Calculated properties

harmonic transition-state theory on rev-vdW-DF2 gives the dissociation of adsorbed SiH$_2$I$_2$ into adsorbed SiH$_2$I and adsorbed I on the Si-terminated (011) surface of PtSi (b < a < c setting) precovered with 15.8 Si per nm² (1.58 nm² cell) (remark: this method missed its lab check on clean surfaces' barriers; the search may have missed a lower arrangement of the layer) a decadic logarithm of the forward rate coefficient in s⁻¹ at 200 °C of 9.8, a decadic logarithm of the forward rate coefficient in s⁻¹ at 300 °C of 10.2, a decadic logarithm of the forward rate coefficient in s⁻¹ at 400 °C of 10.5 and a log10 of the reaction probability per gas-surface collision at 300 °C of -1.5.
harmonic transition-state theory on optB88-vdW//rev-vdW-DF2 predicts that the reaction Rh(C2H4)(Cp)* → Rh(C2H4)* + (Cp)* on Rh(111) (remark: the same calculation in rev-vdW-DF2 missed its lab check on barriers; an adsorbate's ring lies on the surface, and has nearly left its metal; DFT didn't follow the whole path) has a decadic logarithm of the forward rate coefficient in s⁻¹ at 200 °C of 11.7, a decadic logarithm of the forward rate coefficient in s⁻¹ at 300 °C of 11.9 and a decadic logarithm of the forward rate coefficient in s⁻¹ at 400 °C of 12.1.
harmonic transition-state theory on optB88-vdW//rev-vdW-DF2 gives the reaction Ir(CH2CHCHCH2)(Cp)* → Ir(cyclo[CCHCHCHCH])(CH2CHCHCH2)* + H* on Ir(111) precovered with 7.4 O per nm² (1.61 nm² cell) (remark: the same calculation in rev-vdW-DF2 missed its lab check on clean surfaces' barriers; may be too fast, as any rise to the separated fragments isn't counted) a decadic logarithm of the forward rate coefficient in s⁻¹ at 200 °C of 9.9, a decadic logarithm of the forward rate coefficient in s⁻¹ at 300 °C of 10.6 and a decadic logarithm of the forward rate coefficient in s⁻¹ at 400 °C of 11.1.
harmonic transition-state theory on rev-vdW-DF2 gives the reaction MoCp2Cl2* + Zn* → MoCp2Cl* + ZnCl* on Mo(110) precovered with 14.3 Zn per nm² (1.75 nm² cell) (remark: this method missed its lab check on clean surfaces' barriers; the path may rise further; only an estimate, as no saddle converged; may be too fast, as any rise to the separated fragments isn't counted) a log10 k$_{fwd}$ (s⁻¹ per site, unit coverages) at 200 °C of 10.1, a log10 k$_{fwd}$ (s⁻¹ per site, unit coverages) at 300 °C of 10.5 and a log10 k$_{fwd}$ (s⁻¹ per site, unit coverages) at 400 °C of 10.8.
harmonic transition-state theory on r2SCAN+rVV10//rev-vdW-DF2 gives the reaction Ru(hfac)2(CO)2* → Ru(CF3C(O)CC(CF3)O)(hfac)(CO)2* + H* on Ru(0001) precovered with 3.8 CO per nm² (1.59 nm² cell, hfac: hexafluoroacetylacetonate) (remark: the same calculation in rev-vdW-DF2 missed its lab check on clean surfaces' barriers; the barrier may be too high, as the path starts above the reactants' lowest state; may be too fast, as any rise to the separated fragments isn't counted) a decadic logarithm of the forward rate coefficient in s⁻¹ at 200 °C of 4.3, a decadic logarithm of the forward rate coefficient in s⁻¹ at 300 °C of 5.7 and a decadic logarithm of the forward rate coefficient in s⁻¹ at 400 °C of 6.7.
harmonic transition-state theory on rev-vdW-DF2 gives dissociation of adsorbed SiH$_3$N(CH$_3$)$_2$ into adsorbed N(CH$_3$)$_2$ and SiH$_3$ on the Si-terminated (112) surface of tetragonal MoSi$_2$ carrying 1.8 C$_6$H$_6$ per nm² (1.65 nm² cell) (remark: this method missed its lab check on clean surfaces' barriers; an adsorbed state may be short-lived; the barrier may be too high, as the path starts above the reactants' lowest state; the surface itself rearranges; may be too fast, as any rise to the separated fragments isn't counted) a decadic logarithm of the forward rate coefficient in s⁻¹ at 200 °C of 2.5, a decadic logarithm of the forward rate coefficient in s⁻¹ at 300 °C of 4.4 and a decadic logarithm of the forward rate coefficient in s⁻¹ at 400 °C of 5.6.
harmonic transition-state theory on r2SCAN+rVV10//rev-vdW-DF2 gives the reaction Hf(MeCp)(CH3)* → Hf(MeCp)* + CH3* on Hf/N-terminated HfN(100) (remark: the same calculation in rev-vdW-DF2 missed its lab check on barriers) a decadic logarithm of the forward rate coefficient in s⁻¹ at 200 °C of -0.1, a decadic logarithm of the forward rate coefficient in s⁻¹ at 300 °C of 2.1, a decadic logarithm of the forward rate coefficient in s⁻¹ at 400 °C of 3.7 and a 300 °C reverse rate constant per site at unit coverages, log10(k/s⁻¹) of 7.2.
harmonic transition-state theory on rev-vdW-DF2 gives the dissociation of adsorbed CH$_3$CNCH$_3$ into adsorbed CH$_3$CNCH$_2$ and H on Ni/Si-terminated NiSi(010) (b < a < c setting) (remark: this method missed its lab check on barriers) a decadic logarithm of the forward rate coefficient in s⁻¹ at 200 °C of 4.2, a decadic logarithm of the forward rate coefficient in s⁻¹ at 300 °C of 5.5, a decadic logarithm of the forward rate coefficient in s⁻¹ at 400 °C of 6.5 and a 300 °C reverse rate constant per site at unit coverages, log10(k/s⁻¹) of 6.9.
harmonic transition-state theory on rev-vdW-DF2 predicts that the reaction Cu(dmap)2* → Cu(CH3N(CH3)CH2CH(CH2)O)(dmap)* + H* on Al-terminated θ-CuAl2(001) precovered with 16.4 H per nm² (1.83 nm² cell, dmap: 1-dimethylamino-2-propoxide) (remark: this method missed its lab check on clean surfaces' barriers; the surface itself rearranges; a bond is so stretched that an adsorbate may be little more than its pieces; the layer rearranges into a higher form than its reference, and a lower one may exist; an adsorbed state may be short-lived; it may split as it lands; the barrier may be far too high, as the path may not begin at the reactant's lowest pose; may include a further rebuilding of the surface; may be too fast, as any rise to the separated fragments isn't counted) has a decadic logarithm of the forward rate coefficient in s⁻¹ at 200 °C of -20.8, a decadic logarithm of the forward rate coefficient in s⁻¹ at 300 °C of -14.7 and a decadic logarithm of the forward rate coefficient in s⁻¹ at 400 °C of -10.5.
harmonic transition-state theory on rev-vdW-DF2 gives the reaction Ru(Me-amd)2* + H* → Ru(Me-amd)* + HMe-amd* on Al/Ru-terminated RuAl(110) (HMe-amd: N,N'-dimethylacetamidine, Me-amd: N,N'-dimethylacetamidinate) (remark: this method missed its lab check on barriers; the saddle is only one stage's, and another may be higher; the barrier may be far too high, as the path may not begin at the reactant's lowest pose; DFT didn't follow the whole path) a log10 k$_{fwd}$ (s⁻¹ per site, unit coverages) at 200 °C of -10.8, a log10 k$_{fwd}$ (s⁻¹ per site, unit coverages) at 300 °C of -6.5, a log10 k$_{fwd}$ (s⁻¹ per site, unit coverages) at 400 °C of -3.5 and a 300 °C reverse rate constant per site at unit coverages, log10(k/s⁻¹) of 0.0.